r2SCAN+rVV10 run on initially unpassivated GaAs(110) with chlorine adsorbed to an areal density of 11.8 atoms/nm², 1.35 nm² cell (remark: a rebuilt layer, which a real surface needn't reach) finished: pre-modification mean Bader charge of surface Ga that becomes bonded to 1 added Cl = 0.73 e, Q_Bader (mean, after modification) of surface Ga bonded to 1 added Cl = 0.88 e, pre-modification average Ga–As back-bond distance (bonds that remain unbroken) at surface Ga sites that bind 1 added Cl = 2.460 Å, dbb(Ga–As), mean over intact back bonds, after modification, surface Ga bonded to 1 added Cl = 2.441 Å
r2SCAN+rVV10 run on amorphous HfO2 with 6.7 OH per nm², after replacing 5.0 OH per nm² by Br, 1.20 nm² cell (remark: a rebuilt layer, which a real surface needn't reach; one patch of a glass that a learned potential made) finished: pre-modification mean Bader charge of surface Hf that becomes bonded to 1 added Br = 2.70 e, Q_Bader (mean, after modification) of surface Hf bonded to 1 added Br = 2.65 e, pre-modification average Hf–O back-bond distance (bonds that remain unbroken) at surface Hf sites that bind 1 added Br = 2.117 Å, dbb(Hf–O), mean over intact back bonds, after modification, surface Hf bonded to 1 added Br = 2.121 Å
r2SCAN+rVV10 run on initially bare wurtzite ZnO(10-10) with 3.0 × 10¹⁴ O cm⁻² each replaced by 2 Br, 1.34 nm² cell (remark: a rebuilt layer, which a real surface needn't reach) finished: mean net Bader charge before modification, lifted surface Zn atoms bonded to 2 added Br atoms = 1.24 e, average Bader atomic charge after the modification, for lifted surface Zn bonded to 2 of the added Br = 1.16 e
r2SCAN+rVV10 run on initially bare AlN(10-10), after adsorbing 13.0 F per nm², 0.93 nm² cell (remark: a rebuilt layer, which a real surface needn't reach; not fully relaxed) finished: pre-modification mean Bader charge of surface Al that becomes bonded to 1 added F = 2.47 e, Q_Bader (mean, after modification) of surface Al bonded to 1 added F = 2.52 e, pre-modification average Al–N back-bond distance (bonds that remain unbroken) at surface Al sites that bind 1 added F = 1.852 Å, dbb(Al–N), mean over intact back bonds, after modification, surface Al bonded to 1 added F = 1.859 Å
r2SCAN+rVV10 run on 4H-SiC(0001), with one H on each top Si atom, after adsorbing 8.1 H per nm², 0.98 nm² cell (remark: a rebuilt layer, which a real surface needn't reach; on the hexagonally stacked one of this polytype's two terraces) finished: pre-modification mean Bader charge of surface C that becomes bonded to 1 added H = -2.89 e, Q_Bader (mean, after modification) of surface C bonded to 1 added H = -2.20 e, pre-modification average C–Si back-bond distance (bonds that remain unbroken) at surface C sites that bind 1 added H = 1.883 Å, dbb(C–Si), mean over intact back bonds, after modification, surface C bonded to 1 added H = 1.866 Å
r2SCAN+rVV10 run on Cl/O/Ru(0001) coadsorption system (15.9 Cl/nm² added to 1/4 ML of hcp-site O in a 2×2 pattern), 1.01 nm² cell (remark: a rebuilt layer, which a real surface needn't reach) finished: pre-modification mean Bader charge of surface Ru that becomes bonded to 1 added Cl = 0.20 e, Q_Bader (mean, after modification) of surface Ru bonded to 1 added Cl = 0.42 e, mean interatomic distance prior to modification along the retained back-bonds to O and Ru neighbours, for surface Ru later bound to 1 newly introduced Cl = 2.598 Å, average length of intact back bonds to O and Ru after modification, for surface Ru bonded to 1 added Cl = 2.595 Å
r2SCAN+rVV10 run on initially clean m-ZrO2(-111) after O → 2 F exchange at 1.5 O sites per nm², 1.33 nm² cell finished: pre-modification mean Bader charge of surface Zr that becomes bonded to 1 added F = 2.65 e, Q_Bader (mean, after modification) of surface Zr bonded to 1 added F = 2.70 e, pre-modification average Zr–O back-bond distance (bonds that remain unbroken) at surface Zr sites that bind 1 added F = 2.174 Å, dbb(Zr–O), mean over intact back bonds, after modification, surface Zr bonded to 1 added F = 2.162 Å
r2SCAN+rVV10 run on initially adsorbate-free β-Ga2O3(010) surface in a rearranged configuration, at an adsorbed HF loading of 2.9/nm², 1.37 nm² cell (remark: a rebuilt layer, which a real surface needn't reach) finished: pre-modification mean Bader charge of surface Ga that becomes bonded to 1 added F = 1.95 e, Q_Bader (mean, after modification) of surface Ga bonded to 1 added F = 2.03 e, pre-modification average Ga–O back-bond distance (bonds that remain unbroken) at surface Ga sites that bind 1 added F = 1.923 Å, dbb(Ga–O), mean over intact back bonds, after modification, surface Ga bonded to 1 added F = 1.961 Å
r2SCAN+rVV10 run on initially bare α-quartz SiO2(0001), closed by siloxane bridges, after adsorbing 7.0 HF per nm², 1.44 nm² cell (remark: a rebuilt layer, which a real surface needn't reach) finished: pre-modification mean Bader charge of surface Si that becomes bonded to 1 added F = 3.35 e, Q_Bader (mean, after modification) of surface Si bonded to 1 added F = 3.36 e, pre-modification average Si–O back-bond distance (bonds that remain unbroken) at surface Si sites that bind 1 added F = 1.606 Å, dbb(Si–O), mean over intact back bonds, after modification, surface Si bonded to 1 added F = 1.610 Å
r2SCAN+rVV10 run on rearranged form of bare C54-TiSi2(001), after adsorbing 11.5 H per nm², 1.57 nm² cell (remark: a rebuilt layer, which a real surface needn't reach) finished: pre-modification mean Bader charge of surface Ti that becomes bonded to 2 added H = 1.23 e, Q_Bader (mean, after modification) of surface Ti bonded to 2 added H = 1.30 e, mean interatomic distance prior to modification along the retained back-bonds to Si and Ti neighbours, for surface Ti later bound to 2 newly introduced H = 2.644 Å, average length of intact back bonds to Si and Ti after modification, for surface Ti bonded to 2 added H = 2.708 Å
r2SCAN+rVV10 run on originally bare (0001) face of alpha-Al2O3 after uptake of 15.3 HF molecules per square nanometer, 1.37 nm² cell (remark: a rebuilt layer, which a real surface needn't reach) finished: pre-modification mean Bader charge of surface Al that becomes bonded to 3 added F = 2.55 e, Q_Bader (mean, after modification) of surface Al bonded to 3 added F = 2.62 e, pre-modification average Al–O back-bond distance (bonds that remain unbroken) at surface Al sites that bind 3 added F = 1.687 Å, dbb(Al–O), mean over intact back bonds, after modification, surface Al bonded to 3 added F = 1.849 Å
r2SCAN+rVV10 run on initially bare amorphous InGaZnO4, after adsorbing 7.7 HCl per nm², 1.16 nm² cell (remark: a rebuilt layer, which a real surface needn't reach; one patch of a glass that a learned potential made) finished: mean net Bader charge before modification, lifted surface O atoms bonded to 1 added H atoms = -1.25 e, average Bader atomic charge after the modification, for lifted surface O bonded to 1 of the added H = -1.24 e, mean intact O–Zn back-bond length prior to modification for a raised surface O atom that binds 1 added H = 1.895 Å, mean intact O–Zn back-bond length after modification for a raised surface O atom bound to 1 added H = 1.931 Å
r2SCAN+rVV10 run on Si(111) with a full top-site Cl termination (one Cl per top Si atom) after adsorbing 10.4 Cl per nm², 1.15 nm² cell (remark: a rebuilt layer, which a real surface needn't reach) finished: mean net Bader charge before modification, lifted surface Si atoms bonded to 1 added Cl atoms = 0.27 e, average Bader atomic charge after the modification, for lifted surface Si bonded to 1 of the added Cl = 1.01 e, mean length before the modification step of the back bonds to silicon that remain intact, at a lifted surface silicon atom bonded to 1 of the added chlorine atoms = 2.349 Å, Si–Si distance following modification, averaged over the intact back bonds of a lifted surface Si carrying 1 added Cl = 2.358 Å
r2SCAN+rVV10 run on initially unpassivated NiAl(110) with chlorine adsorbed to an areal density of 13.0 atoms/nm², 0.92 nm² cell (remark: a rebuilt layer, which a real surface needn't reach) finished: pre-modification mean Bader charge of surface Al that becomes bonded to 1 added Cl = 1.51 e, Q_Bader (mean, after modification) of surface Al bonded to 1 added Cl = 1.89 e, pre-modification average Al–Ni back-bond distance (bonds that remain unbroken) at surface Al sites that bind 1 added Cl = 2.509 Å, dbb(Al–Ni), mean over intact back bonds, after modification, surface Al bonded to 1 added Cl = 2.488 Å
r2SCAN+rVV10 run on Al(110) + 1.1 I/nm² (adsorbed on the bare surface), 0.90 nm² cell finished: pre-modification mean Bader charge of surface Al that becomes bonded to 1 added I = -0.07 e, Q_Bader (mean, after modification) of surface Al bonded to 1 added I = 0.25 e, mean Al–Al back-bond length before modification, for back bonds that stay intact, surface Al bonded to 1 of the added I = 2.790 Å, mean d(Al–Al) of intact back bonds, post-modification, surface Al with 1 added I = 2.803 Å
r2SCAN+rVV10 run on originally adsorbate-free β-Si3N4(10-10) with 4.5 × 10¹⁴ N atoms/cm² each replaced by 3 F, 1.32 nm² cell (remark: a rebuilt layer, which a real surface needn't reach) finished: pre-modification mean Bader charge of surface Si that becomes bonded to 2 added F = 3.11 e, Q_Bader (mean, after modification) of surface Si bonded to 2 added F = 3.30 e, pre-modification average Si–N back-bond distance (bonds that remain unbroken) at surface Si sites that bind 2 added F = 1.657 Å, dbb(Si–N), mean over intact back bonds, after modification, surface Si bonded to 2 added F = 1.727 Å